According to r²SCAN, a dangling bond on a Si atom bonded to three N, with Br added, near the interface of SiO2 on Si3N4 (in the amorphous Si3N4, 6.8 Å away from interface 1) (remark: one site in one model; the site was built around H, so may be tight; a lower structure may be missing; not checked against measurements) has an energy released on binding a free Br atom, with the defect in charge state +1 both before and after of -0.22 eV, a Br binding energy with E_F at the valence band edge of a-Si3N4 (free-atom reference, positive = bound) of -0.15 eV, an energy gain on capture of a free Br atom (positive if bound), Fermi level at the centre of the a-Si3N4 gap of 1.63 eV and a binding energy with respect to atomic Br (positive = exothermic binding) at E_F = E_C of amorphous Si3N4 of 1.91 eV.